Q: What does ωB97X-D3(BJ) give for gaseous In(vinyl)3 (name: trivinylindium)?
A: The In–C distance (center to ligand) is 2.128 Å and the angle subtended at In by two C atoms is 120 deg.